cubic Fe(111)/rhombohedral Sr2NI(0001) junction by r²SCAN+rVV10 => minimum atom–atom distance between film and substrate 2.73 Å, interface dipole (ID) -0.133 eV
face-centered cubic Au(100)/rhombohedral ScAlCO(10-11) junction by r²SCAN+rVV10 => minimum atom–atom distance between film and substrate 2.14 Å, interface dipole (ID) 2.16 eV
CaCu5-type ThIr5(11-21)/cubic BAs(110) junction by r²SCAN+rVV10 => minimum atom–atom distance between film and substrate 1.92 Å, interface dipole (ID) -0.335 eV
Fm-3m Au(111) on Fm-3m CdF2(111) by r²SCAN+rVV10 => minimum atom–atom distance between film and substrate 2.64 Å, interface dipole (ID) -0.259 eV
Cmcm LaRh(010) on Fm-3m Cs2ZrCl6(110) by r²SCAN+rVV10 => minimum atom–atom distance between film and substrate 2.49 Å, interface dipole (ID) -0.764 eV
Fm-3m ScS(100) on Fd-3m Si(100) by r²SCAN+rVV10 => minimum atom–atom distance between film and substrate 2.82 Å, interface dipole (ID) -1.88 eV
tetragonal W2B(001)/tetragonal WO3(001) junction by r²SCAN+rVV10 => minimum atom–atom distance between film and substrate 2.09 Å, interface dipole (ID) -0.371 eV
face-centered cubic Al(111)/cubic ZnS(111)B junction, coincidence cell 3 by r²SCAN+rVV10 => minimum atom–atom distance between film and substrate 2.45 Å, interface dipole (ID) 0.0555 eV
tetragonal YSi2(001)/cubic TiCoSb(110) junction by r²SCAN+rVV10 => minimum atom–atom distance between film and substrate 2.20 Å, interface dipole (ID) 0.430 eV
anti-ThCr2Si2-type Gd2BiO2(103)/cubic ZnS(110) junction, coincidence cell 2 by r²SCAN+rVV10 => minimum atom–atom distance between film and substrate 2.02 Å, interface dipole (ID) -0.794 eV
tetragonal TiAl3(001)/cubic InP(100) junction by r²SCAN+rVV10 => minimum atom–atom distance between film and substrate 2.43 Å
hexagonal NbN(10-12)/cubic CaS(100) junction, coincidence cell 2 by r²SCAN+rVV10 => minimum atom–atom distance between film and substrate 2.37 Å, interface dipole (ID) 1.39 eV
bct In(110)/monoclinic YTaO4(11-1) junction by r²SCAN+rVV10 => minimum atom–atom distance between film and substrate 2.46 Å, interface dipole (ID) 0.532 eV
B1 KF(100)/SiO2(101) (P4_32_12) junction, coincidence cell 2 by r²SCAN+rVV10 => minimum atom–atom distance between film and substrate 1.60 Å
cubic FeCo(110)/cubic SrF2(110) junction by r²SCAN+rVV10 => minimum atom–atom distance between film and substrate 2.30 Å, interface dipole (ID) 2.80 eV
Pm-3m FeCo(110) on Pnma BaH2(100) by r²SCAN+rVV10 => minimum atom–atom distance between film and substrate 1.68 Å, interface dipole (ID) 2.21 eV